r2SCAN ΔSCF on r2SCAN+rVV10 geometries run on Mo(110) with half a monolayer of O adsorbed at three-fold hollows in a (2×1) pattern, surface Mo atom (bonded to O and 10 Mo, and to Cl of the adsorbate; 1.1 Å below the adsorbate-free surface's top heavy atom; one of 2 alike) beside reacted Si(nPr)Cl3 (split into C3H7Cl2Si (on O) and Cl (on Mo)), surface concentration Γ = 0.89 nm⁻² (remark: its lab check passed, but had no case like this; other products may be lower) finished: BE(Mo 3d5/2) relative to the Fermi edge with single-line experimental calibration = 228.10 eV, Mo 3d5/2 core-level shift with respect to the substrate line = 0.21 eV, Mo 3d5/2 BE shift from the substrate line (initial-state part only) = 0.36 eV, final-state (screening) contribution to the Mo 3d5/2 binding energy shift from the substrate line = -0.15 eV